| crystal | space group | case | functional | remark | result |
|---|---|---|---|---|---|
| rhombohedral strontium arsenate | R-3m, #166 | - | derived from r2SCAN and from the RPA on formation and cohesion (on r2SCAN's orbitals) | - | RPA–DFT formation energy discrepancy 0.09 eV/atom |
| tetragonal Co₂Sb₂O₅ | P4₁2₁2, #92 | - | r2SCAN+U+rVV10 | - | maximum on-site magnetic moment 2.53 μB; saturation magnetic polarisation Js 0.00 T; magnetic energy difference ΔE = E_other − EFM (lowest-energy other order) -28 meV per magnetic atom |
| monoclinic SnCu₄Te₄ | P2/m, #10 | - | r2SCAN+rVV10 | - | volumetric mass density 6.64 g/cm3; formation energy ΔEcp relative to the most competing phases 56 meV per atom; cohesive energy Ec 3.41 eV/atom; N(EF) 0.33 per eV per atom |
| tetragonal MgSmCa₂N₃ | P4/mmm, #123 | - | r²SCAN | - | V/N 16.6 Å³/atom |
| monoclinic Pd₅Te₄ | P2₁/c, #14 | - | r2SCAN+rVV10 | - | volumetric mass density 8.89 g/cm3; formation energy ΔEcp relative to the most competing phases 122 meV per atom; cohesive energy Ec 3.84 eV/atom; N(EF) 0.57 per eV per atom |
| orthorhombic CuVSi | Pnma, #62 | - | r²SCAN | - | V/N 12.7 Å³/atom |
| BaTa3Zn5 | P6mm | - | r²SCAN | the magnetic order is undecided | magnetic moment per atom 0.01 μ_B/atom |
| monoclinic Ag₂S₂O₅ | P2₁/m, #11 | - | r2SCAN+rVV10 | - | V/N 14.2 Å³/atom |
| Ag2Mg2SiO5 | P21/m | - | r²SCAN | - | volumetric mass density 4.72 g/cm3; formation energy ΔEcp relative to the most competing phases 94 meV per atom; cohesive energy Ec 4.91 eV/atom |
| monoclinic WMnNdNaO₆ | P2₁, #4 | - | r²SCAN | - | V/N 12.2 Å³/atom |
| orthorhombic CoLi₂O₃ | Fddd, #70 | - | a test of r2SCAN+U's magnetic order (no splitting calculated) | not an altermagnet | mean AM spin splitting at the HSE06 level 0.000 eV |
| trigonal Ga₃CrHf₄N | P-31m, #162 | - | r²SCAN | - | volumetric mass density 11.32 g/cm3; formation energy ΔEcp relative to the most competing phases -6 meV per atom; cohesive energy Ec 5.53 eV/atom; N(EF) 0.25 per eV per atom |
| cubic SnCu₆O₈ | Fm-3m, #225 | - | r2SCAN+U | - | volumetric mass density 5.41 g/cm3; formation energy ΔEcp relative to the most competing phases 57 meV per atom |
| rhombohedral NiCu₃Li₄O₇F | R3m, #160 | - | r2SCAN+U | - | volumetric mass density 4.89 g/cm3; formation energy ΔEcp relative to the most competing phases 99 meV per atom |
| triclinic GaMn₂Li₂Te₅ | P1, #1 | (10-2) face | r²SCAN | - | surface energy σ 0.36 J/m^2 |
| Si3As2 | P63/mmc | - | HSE | - | calculated minimum direct band gap 1.64 eV; calculated Eg^SOC 1.64 eV |